Calculated properties

B3LYP-D4/C-PCM run on first intermediate along the pathway for aqueous Si–O cleavage by HCl in SiO2 modeled as the Si(OSiH3)F2-OSiH3 cluster, 3 further explicit waters, etchant at 1 mol/L, its parts already together, associative path; at this point: adduct finished: Si-O bond distance (bond to the leaving group) = 1.639 angstrom
r2SCAN run on gallium monoarsenide (GaAs), oxygen–hydrogen defect pair (O_As–H_i), lowest-energy structure taken separately for each charge finished: defect relaxation volume in charge state +2 at EF = E_VBM = 9.9 Å^3, relaxation volume in charge state +2 with the Fermi level at the conduction band minimum = 45.4 Å^3, minimum dE_f/dε over defect orientations for biaxial tensile strain in the (001) plane, q = +2, EF at the VBM = -78 meV/%, largest (most positive) strain derivative of the formation energy among defect orientations, (001) biaxial tension, charge state +2, Fermi level at the valence band maximum = 3 meV/%, strain derivative of the defect formation energy for uniaxial stress along [110] (tensile strain positive), charge state +2, EF at the VBM, minimum over defect orientations = -41 meV/%, maximum strain derivative of the defect formation energy over orientations, uniaxial tension along [110], charge state +2, Fermi level at the VBM = 38 meV/%